First-principles data

gas-phase dissociative ionization e⁻ + CrO2H(OiPr) → CrO2(OiPr) + H⁺ + 2 e⁻ by ωB97M-V//ωB97X-D3(BJ) (remark: not checked against measurements; the double hybrid and the other functionals disagree) => thermochemical onset at 0 K 15.64 eV
the Mo adatom on bcc Mo(111), ideal cut by r²SCAN + transition-state theory with r²SCAN vibrations (remark: this method missed its lab check; this ideal face wouldn't be stable in equilibrium) => log10 D of the defect itself, not weighted by its concentration, in cm²/s at 300 °C -19.6
a free-standing (100) film of 8 cation layers cut from tetragonal (P42/nmc) ZrO2, indexed on a 3.6 × 3.6 × 5.2 Å cell, in-plane lattice relaxed, with areas as cut, bare by r²SCAN+rVV10 (remark: not checked against measurements; the film left that phase as it relaxed, and what it became depends on the search) => cation Bader charge averaged over cation layer 1 on both sides (layer 1 = outermost) 2.62 e, cation Bader charge averaged over cation layer 2 on both sides (layer 1 = outermost) 2.64 e, cation Bader charge averaged over cation layer 3 on both sides (layer 1 = outermost) 2.66 e, cation Bader charge averaged over cation layer 4 on both sides (layer 1 = outermost) 2.66 e
α-cristobalite SiO2(101) with 4.9 single silanols per nm², surface Si atom (bonded to 3 O, and to F of the adsorbate; 1.8 Å below the adsorbate-free surface's top heavy atom) beside reacted XeF2 (split into FHOXe (with OH from the slab, with no bond to the surface) and F (on Si)), coverage 0.61 per nm² by PBEsol ΔSCF on r²SCAN+rVV10 geometries (remark: its lab check passed, but had no case like this; other products may be lower) => binding energy Eb of the silicon 2p3/2 level with respect to the vacuum level of the surface without adsorbates (calibrated to one measured line) 108.82 eV, Si 2p3/2 binding energy shift relative to the substrate peak 0.42 eV